Computed values

When a (10-10)-oriented YAu4Zn3 surface [R-3m] (film thickness 6.4 Å) is calculated with GGA-PBEsol, the N(E) within ~0.2 eV of EF is 0.404 states/eV per atom.
We ran r2SCAN+SOC on gallium on the aluminum site in ZrIn2Al [I4/mmm] (site fraction 1/9) (remark: doubtful: it includes the strain energy of another functional's geometry) and found that its energy of substitution is -0.21 eV.
We ran WC on the (100) surface of Co2N [Pnnm] (6.3 Å film) (remark: doubtful: it includes the strain energy of another functional's geometry) and found that its γ_surf is 3.11 J m⁻².
We ran GGA-PBEsol on palladium on the nickel site in ZrNi3S3 [R-3] (site fraction 1/12) and found that its lattice parameter a is 6.285 Å, its lattice constant c is 17.99 Å, its average of the 4 shortest interatomic distances from the doping site is 2.370 Å and its ΔV_atom/V_atom is 1.623 %.
When Si substituting for As in a sheet of GeAsSe (1 in 12) is calculated with GGA-PBEsol (remark: doubtful), the total magnetic moment per cell is 0.465 μ_B and the largest single-site spin moment (m_max) is 0.034 μ_B.
When a (100)-oriented Fe2NiAs surface [I4/mmm] (film thickness 3.5 Å) is calculated with PET-OMat-S (machine-learned potential), the γ_surf is 1.43 J m⁻².
We ran SevenNet-0+D3(BJ) (machine-learned potential) on a neutral vacant oxygen site (site 1 of 5) in HZO [I41md] (24-atom host supercell, chemical potentials taken from the elemental phases) and found that its energy of formation is 6.31 eV.
We ran HSE06+D3(BJ) on Li2RuBr6 [P-31m] (remark: doubtful) and found that its calculated Eg is 1.17 eV.
We ran GGA-PBEsol on a neutral vacant platinum site (next to 4 Ga and 8 Pt) in HfPt6Ga [P4/mmm] (32-atom host supercell, chemical potentials taken from the elemental phases) and found that its energy of formation is 1.46 eV.
We ran r2SCAN+D3(BJ) on a neutral N interstitial in LaY2Pd9 [P4/mmm] (24-atom cell) and found that its N(E) within ~0.4 eV of EF is 0.229 states/eV per atom.
We ran optPBE-vdW on LaVNiP2 [I-4m2] (remark: doubtful: it includes the strain energy of another functional's geometry) and found that its formation enthalpy is -0.99 eV atom⁻¹.
When a neutral P vacancy in SrAl2P2 [P63/mmc] (40-atom cell, from the pure elements) is calculated with AM05 (remark: doubtful: it includes the strain energy of another functional's geometry), the energy of formation is 3.40 eV.